DFT results

zircon-type HfSiO₄, Auᵢ by r²SCAN with HSE06 band edges (remark: a lower state may be missing; the carriers may be the host's own; such peaks were too low in GaN) => vertical emission energy for radiative hole capture by the -1 state 2.35 eV